| Crystal | Space group | Functional | Remark | Alloy formation enthalpy from the P63mc parent compounds GaN and GaAs [meV/atom] |
|---|---|---|---|---|
| Ga6As5N | P31m | PBEsol | - | 78.65 |
| Ga3As2N | Cmc21 | r2SCAN | doubtful: it includes the strain energy of another functional's geometry | 125.0 |